DFT results

We ran rVV10 on As4SOSe4 (Cm) (remark: doubtful: the cell and its end members may not have kept one structure) and found that its formation energy referenced to the C2/m phases of As2SSe2 and As2OSe2 is 21.77 meV per atom.